DFT results

formula; symmetry; theory; result; observed
Sc3Au2In3; P-62m, No. 189; DFT-r2SCAN; "density ρ 8.60 g/cm^3; energy above the convex hull of competing phases -5 meV atom⁻¹; cohesive energy (E_coh) 3.97 eV per atom; N(E_F) 0.49 per eV per atom"; -
wurtzite-stannite Cu2ZnSnS4; -; DFT-HSE06; "calculated smallest direct band-gap energy E_g,dir 1.34 eV; density ρ 4.51 g/cm^3; energy above the convex hull of competing phases 7 meV atom⁻¹"; Cu2ZnSnS4 (tetragonal): density 4.49 g/cm³ (directly measured)